Relaxed structures from a DFT study of C on As's site next to Se on As's site in GaAs (F-43m)

They can include metastable forms, forms that only their symmetry keeps from distorting, and reference structures, such as a clean host or a free molecule. Many lattices were held, and may come from another functional. Learned potentials proposed many of the starting structures, and made any amorphous part.

A supercell with the defect (106 As, 1 C, 108 Ga and 1 Se atoms), relaxed in r2SCAN:
216
Lattice="0 0 -17.0037 17.0042 0 0 0 -17.0043 0" pbc="T T T"
Ga 2.834 -14.192 -16.997
Ga 8.504 -8.504 -16.999
Ga 5.696 -5.696 -16.967
Ga 14.192 -2.834 -16.997
As 1.397 -15.653 -15.66
As 1.421 -4.184 -15.658
As 4.184 -1.421 -15.658
As 15.653 -1.397 -15.66
As 7.079 -15.588 -15.589
As 12.76 -15.592 -15.593
As 4.247 -12.757 -15.588
As 9.919 -12.756 -15.59
As 15.592 -12.76 -15.593
As 1.415 -9.92 -15.589
As 7.082 -9.92 -15.59
As 12.756 -9.919 -15.59
As 4.233 -7.078 -15.593
As 9.92 -7.082 -15.59
As 15.588 -7.079 -15.589
As 7.078 -4.233 -15.593
As 12.757 -4.247 -15.588
As 9.919 -1.415 -15.589
Ga 2.825 -16.991 -14.193
Ga 0.006 -14.214 -14.215
Ga 5.665 -14.17 -14.17
Ga 11.341 -14.176 -14.174
Ga 2.831 -11.342 -14.173
Ga 8.503 -11.338 -14.17
Ga 14.175 -11.341 -14.174
Ga 0 -8.496 -14.174
Ga 5.668 -8.5 -14.172
Ga 11.338 -8.504 -14.17
Ga 8.5 -5.668 -14.172
Ga 14.17 -5.665 -14.17
Ga 2.825 -5.612 -14.207
Ga 5.612 -2.825 -14.207
Ga 11.342 -2.831 -14.173
Ga 16.991 -2.825 -14.193
Ga 8.495 0 -14.174
Ga 14.214 -0.006 -14.215
As 4.246 -15.59 -12.759
As 9.918 -15.59 -12.756
As 15.591 -15.591 -12.761
As 1.411 -12.775 -12.776
As 7.083 -12.754 -12.753
As 12.754 -12.755 -12.755
As 4.246 -9.917 -12.757
As 9.919 -9.919 -12.754
As 15.59 -9.918 -12.756
As 1.42 -7.058 -12.779
As 7.082 -7.082 -12.754
As 12.753 -7.084 -12.753
As 4.242 -4.242 -12.756
As 9.917 -4.246 -12.757
As 15.589 -4.246 -12.759
As 1.414 -1.414 -12.766
As 7.058 -1.42 -12.78
As 12.775 -1.411 -12.776
Ga 2.829 -14.174 -11.341
Ga 8.501 -14.174 -11.335
Ga 14.175 -14.175 -11.34
Ga 0.003 -11.346 -11.345
Ga 5.665 -11.336 -11.335
Ga 11.338 -11.338 -11.336
Ga 2.829 -8.49 -11.347
Ga 8.502 -8.502 -11.336
Ga 14.174 -8.501 -11.335
Ga 0.001 -5.66 -11.342
Ga 5.663 -5.663 -11.338
Ga 11.336 -5.665 -11.335
Ga 2.822 -2.822 -11.339
Ga 8.49 -2.829 -11.347
Ga 14.174 -2.829 -11.341
Ga 0.003 -0.003 -11.341
Ga 5.66 -0.001 -11.342
Ga 11.345 -0.003 -11.345
As 1.416 -15.589 -9.918
As 7.08 -15.591 -9.919
As 12.755 -15.59 -9.919
As 4.246 -12.756 -9.918
As 9.918 -12.754 -9.919
As 15.59 -12.755 -9.919
As 1.416 -9.917 -9.919
As 7.083 -9.919 -9.919
As 12.754 -9.918 -9.919
As 4.246 -7.081 -9.92
As 9.919 -7.083 -9.919
As 15.591 -7.08 -9.919
As 1.415 -4.246 -9.919
As 7.081 -4.246 -9.92
As 12.756 -4.246 -9.918
As 4.246 -1.415 -9.919
As 9.917 -1.416 -9.919
As 15.589 -1.416 -9.918
Ga 0 -14.174 -8.495
Ga 5.661 -14.178 -8.495
Ga 11.336 -14.173 -8.502
Ga 2.828 -11.347 -8.491
Ga 8.5 -11.338 -8.5
Ga 14.173 -11.336 -8.502
Ga 0.002 -8.491 -8.491
Ga 5.663 -8.503 -8.504
Ga 11.338 -8.5 -8.501
Ga 2.828 -5.664 -8.5
Ga 8.503 -5.663 -8.504
Ga 14.178 -5.661 -8.495
Ga 0.005 -2.826 -8.495
Ga 5.664 -2.828 -8.5
Ga 11.347 -2.828 -8.491
Ga 2.826 -0.005 -8.494
Ga 8.491 -0.002 -8.491
Ga 14.174 0 -8.495
As 4.242 -15.595 -7.073
As 9.917 -15.59 -7.082
As 15.589 -15.589 -7.08
As 1.421 -12.777 -7.06
As 7.082 -12.756 -7.084
As 12.753 -12.753 -7.085
As 4.247 -9.919 -7.082
As 9.919 -9.919 -7.084
As 15.59 -9.917 -7.082
As 1.412 -7.058 -7.06
As 7.086 -7.086 -7.087
As 12.756 -7.082 -7.084
As 4.247 -4.247 -7.086
As 9.919 -4.247 -7.082
As 15.595 -4.242 -7.073
As 1.414 -1.415 -7.07
As 7.058 -1.412 -7.06
As 12.777 -1.421 -7.06
Ga 8.496 -14.176 -5.663
Ga 14.171 -14.171 -5.667
Ga 0 -11.342 -5.665
Ga 5.66 -11.345 -5.664
Ga 11.337 -11.337 -5.665
Ga 2.825 -8.5 -5.668
Ga 8.503 -8.503 -5.666
Ga 14.176 -8.497 -5.663
Ga 5.665 -5.665 -5.683
Ga 11.345 -5.661 -5.664
Ga 2.838 -2.838 -5.652
Ga 8.5 -2.825 -5.668
Ga 11.342 0 -5.665
Ga 16.998 -16.998 -5.639
Ga 2.823 -14.218 -5.619
Ga 0.008 -5.622 -5.619
Ga 14.218 -2.822 -5.619
Ga 5.622 -0.009 -5.619
As 7.083 -9.923 -4.251
As 4.26 -7.084 -4.252
As 9.923 -7.084 -4.251
As 7.084 -4.261 -4.252
As 1.429 -15.658 -4.179
As 7.073 -15.592 -4.244
As 12.757 -15.589 -4.249
As 4.243 -12.762 -4.246
As 9.918 -12.757 -4.248
As 15.589 -12.757 -4.249
As 1.416 -9.919 -4.248
As 12.757 -9.918 -4.248
As 15.592 -7.073 -4.244
As 1.399 -4.158 -4.174
As 12.762 -4.243 -4.246
As 4.158 -1.399 -4.173
As 9.919 -1.416 -4.248
As 15.658 -1.429 -4.178
Ga 2.782 -5.695 -2.895
Ga 5.695 -2.782 -2.895
Ga 14.195 -16.999 -2.839
Ga 5.618 -14.215 -2.825
Ga 11.341 -14.176 -2.832
Ga 16.999 -14.195 -2.839
Ga 8.492 -11.35 -2.829
Ga 2.823 -11.348 -2.83
Ga 14.176 -11.341 -2.833
Ga 0.003 -8.496 -2.833
Ga 5.662 -8.516 -2.833
Ga 11.35 -8.492 -2.83
Ga 8.516 -5.662 -2.833
Ga 14.215 -5.618 -2.826
Ga 11.348 -2.823 -2.83
Ga 8.496 -0.003 -2.833
Ga 0.217 -2.591 -2.589
Ga 2.59 -0.217 -2.589
As 4.172 -15.652 -1.432
As 15.652 -15.652 -1.408
As 9.916 -15.591 -1.416
As 1.415 -12.767 -1.417
As 7.06 -12.778 -1.422
As 12.777 -12.777 -1.413
As 4.247 -9.926 -1.417
As 9.922 -9.922 -1.419
As 15.591 -9.917 -1.416
As 1.413 -7.071 -1.404
As 7.08 -7.08 -1.431
As 12.778 -7.06 -1.422
Se 4.199 -4.199 -1.409
As 9.926 -4.247 -1.417
As 15.651 -4.173 -1.432
C 1.403 -1.403 -1.417
As 7.071 -1.414 -1.404
As 12.767 -1.415 -1.417
Ga 0.212 -0.212 -0.229
Ga 2.516 -2.516 -0.147
Ga 5.634 -16.981 0
Ga 8.496 -14.174 -0.002
Ga 14.216 -14.216 -0.007
Ga 0.005 -11.344 -0.007
Ga 5.665 -11.347 0
Ga 11.349 -11.349 -0.002
Ga 2.828 -8.511 -0.009
Ga 14.174 -8.497 -0.002
Ga 11.347 -5.665 0
Ga 16.981 -5.634 0
Ga 8.511 -2.828 -0.009
Ga 11.344 -0.005 -0.007
